DFT results

- Sc6Hf4C8Bi (P2/m): r2SCAN bulk modulus 118 GPa
- GaSiSe (R$\bar{3}$m): r2SCAN+rVV10 bulk modulus 41 GPa
- rock salt ThC (Fm$\bar{3}$m): PBEsol bulk modulus 140 GPa; vs lab value: bulk modulus = 109 GPa
- Ti7Ta5Pd16 (P4mm): r2SCAN bulk modulus 188 GPa
- Ti2GaGeC (P21/m): r2SCAN bulk modulus 135 GPa
- Ti$_6$Ta$_3$Au$_4$C$_6$ (R$\bar{3}$m): r2SCAN bulk modulus 199 GPa
- TbLuBr$_3$ (C2/m): r2SCAN+rVV10 bulk modulus 30 GPa
- SrYPd$_6$ (P4/mmm): r2SCAN bulk modulus 111 GPa
- Hf$_2$ZrN$_4$ (Cmcm): r2SCAN bulk modulus 246 GPa
- CsHg (P$\bar{1}$): r2SCAN+rVV10 bulk modulus 9 GPa
- Cs$_{10}$LiBiCu$_4$Nb$_4$Te$_{20}$ (C2): r2SCAN+rVV10 bulk modulus 16 GPa
- CaNiGe (P4/nmm): r2SCAN bulk modulus 67 GPa
- Zn$_2$Sn$_5$P$_8$ (P$\bar{4}$2m): r2SCAN bulk modulus 57 GPa
- Cu$_2$SnTe$_3$ (Imm2): r2SCAN+rVV10 bulk modulus 54 GPa
- Zn3Re4Si5O6N10 (R3m), no spin: r2SCAN bulk modulus 281 GPa
- Al$_3$VO$_6$ (Pna2$_1$): r2SCAN bulk modulus 199 GPa
- Th2CAs (I-42d): r2SCAN+rVV10 bulk modulus 109 GPa
- In17PaMo2TcO36 (P1): r2SCAN bulk modulus 164 GPa
- ErNb$_4$Se$_8$ (P6$_3$/mmc): r2SCAN+rVV10 bulk modulus 69 GPa
- La11LuZn11GeSi12 (P-6m2): r2SCAN bulk modulus 83 GPa
- Ga$_7$TcSi$_8$O$_{28}$ (P1): r2SCAN bulk modulus 121 GPa
- ZnAl2SeS3 (Pnma): r2SCAN+rVV10 bulk modulus 50 GPa
- Ta$_4$SnB$_4$ (Immm): r2SCAN bulk modulus 198 GPa
- GeTeSe (Pna2$_1$): r2SCAN+rVV10 bulk modulus 19 GPa
- SnTa$_4$Nb$_4$O$_{21}$ (P2/c): r2SCAN bulk modulus 126 GPa
- ordered Mg$_{0.25}$Hg$_{0.5}$Zn$_{0.25}$Se (I$\bar{4}$2m): r2SCAN+rVV10 bulk modulus 56 GPa
- SrNiO$_3$ (Pnma): r2SCAN+U bulk modulus 96 GPa
- Sr$_2$NiF$_6$ (P2$_1$/c): r2SCAN+U+rVV10 bulk modulus 87 GPa
- MnBrCl (Pmmn): r2SCAN+rVV10 bulk modulus 18 GPa
- LaPd$_3$Si (P4/nmm): r2SCAN bulk modulus 126 GPa
- K2Ra2BaO4 (Cm): r2SCAN bulk modulus 36 GPa
- Th3SnO7 (P4/nmm): r2SCAN bulk modulus 90 GPa